Formula & Space group & Functional & low-frequency dielectric constant used as input to AMSET & Effective polar phonon energy [meV] \\
\hline
Zn2BiSb3 & P21/c & phonons at Γ and the response to a field (r2SCAN) & 19.3 & 9 \\
Cu$_{2}$ZnIn$_{2}$S$_{5}$ & Cm, No. 8 & phonons at Γ and the response to a field (r2SCAN) & 11.2 & 34 \\